DFT results

| formula | case | method | remark | result |
|---|---|---|---|---|
| oxygen vacancy near the a-Al2O3/a-SiO2 interface | distance from interface 1 into the amorphous Al2O3: 0.6 Å | HSE06 | one site in one model; a metastable level; a lower structure may be missing; this method missed its lab check | defect level (+2/+1) above E_V of a-Al2O3 3.28 eV |
| amorphous Ta2O5 with 4.7×10¹⁴ OH/cm² | HfCl4 adsorbed on a full inhibitor layer of acetylacetone (enol) (bound by Hacac + OH* → C5H7O2* + H2O; 3.1 per nm²), less one molecule per cell,, lateral cell area 1.27 nm², under 10 Pa of gas | transition-state theory on ωB97M-V//r2SCAN+rVV10 | not checked against measurements; one patch of a glass that a learned potential made; the slab has a lower form; with estimated vibrations | log10 of the equilibrium fractional coverage by the intact molecule at 250 °C, ignoring reactions 0.0 |